Computed values

With DFT-PBEsol, we obtain for Co3Ge4IrLa4 in No. 121 an enthalpy of mixing ΔH_mix from the P4/nmm end members LaCoGe and LaIrGe of 5.277 meV per atom, a Poisson's ratio (Hill) of 0.287, a longitudinal acoustic velocity (polycrystalline average) of 3.708 km s⁻¹, an aggregate shear-wave velocity VS of 2.028 km s⁻¹ and a Debye temperature ΘD from the average sound velocity of 247.1 K.